First-principles data

HfTa₅C₅ (C2/m, #12) by DFT (r2SCAN) → mass per unit volume 14.22 g/cc, ΔE vs. competing phases 32 meV/atom, cohesive energy per atom 8.42 eV per atom, density of states at the Fermi energy 0.28 per eV per atom
Ra₄PdPt₄Cd (C2/m, #12) by DFT (PBEsol) → mass per unit volume 11.90 g/cc, density of states at the Fermi energy 0.30 per eV per atom
KCaCrO₄F (P2₁/c, #14) by DFT (r2SCAN) → mass per unit volume 2.79 g/cc, ΔE vs. competing phases 31 meV/atom, cohesive energy per atom 4.99 eV per atom
NiPt₃Si₄ (P2₁/m, #11) by DFT (r2SCAN) → mass per unit volume 10.97 g/cc, ΔE vs. competing phases 5 meV/atom, cohesive energy per atom 5.68 eV per atom, density of states at the Fermi energy 0.25 per eV per atom
Nb₂CSb (R3m, #160) by rev-vdW-DF2 → mass per unit volume 8.39 g/cc, ΔE vs. competing phases 90 meV/atom, density of states at the Fermi energy 0.72 per eV per atom
LiTi₄N₄ (I4/m, #87) by DFT (PBEsol) → mass per unit volume 4.55 g/cc, ΔE vs. competing phases 59 meV/atom, density of states at the Fermi energy 0.36 per eV per atom
K₂Ba₂Te₃ (R3̄m, #166) by r²SCAN+rVV10 → mass per unit volume 4.31 g/cc, cohesive energy per atom 3.62 eV per atom
Mn₃Al₁₈C₁₁ (P2/c, #13) by DFT (r2SCAN) → mass per unit volume 3.35 g/cc, ΔE vs. competing phases 54 meV/atom, cohesive energy per atom 5.13 eV per atom, density of states at the Fermi energy 0.13 per eV per atom
Fe₂Co (P3̄m1, #164) by DFT (r2SCAN) → mass per unit volume 8.24 g/cc, ΔE vs. competing phases 49 meV/atom, cohesive energy per atom 4.80 eV per atom, density of states at the Fermi energy 0.35 per eV per atom
YCo₃O₆ (C2/c, #15) by DFT (r2SCAN) → mass per unit volume 5.60 g/cc, ΔE vs. competing phases 5 meV/atom, cohesive energy per atom 5.50 eV per atom
NdNi₂Si₂ (I4/mmm, #139) by DFT (PBEsol) → mass per unit volume 6.90 g/cc, ΔE vs. competing phases -52 meV/atom, density of states at the Fermi energy 0.66 per eV per atom
Ga₂SiO₅ (P1̄, #2) by DFT (r2SCAN) → mass per unit volume 5.12 g/cc, ΔE vs. competing phases 25 meV/atom, cohesive energy per atom 5.48 eV per atom
10H-SiC (P3m1, #156) by DFT (r2SCAN) → mass per unit volume 3.22 g/cc, ΔE vs. competing phases -299 meV/atom, cohesive energy per atom 6.44 eV per atom; vs experimental value: SiC (4-layer polytype, P63mc): density 3.21 g/cm³ (ceramic, sintered, mixed 4H/6H, powder with 0.6 wt% O); SiC (phase not stated): cohesive energy 283 kcal/mol (heat of vaporization)
Bi₂O₂S (Pnnm, #58) by DFT (r2SCAN) → mass per unit volume 8.87 g/cc, ΔE vs. competing phases -29 meV/atom, cohesive energy per atom 3.68 eV per atom
Cs₂TlGe₃F₉ (P1, #1) by DFT (r2SCAN) → mass per unit volume 4.40 g/cc, ΔE vs. competing phases 84 meV/atom, cohesive energy per atom 4.00 eV per atom
Cu2HgTiTe4 (P-42m) by DFT (r2SCAN) → mass per unit volume 6.30 g/cc, ΔE vs. competing phases -13 meV/atom, cohesive energy per atom 3.18 eV per atom